CoVO4 (Cmcm), element: O by r2SCAN+U → energy to create one oxygen vacancy on a crystal facet 0.34 eV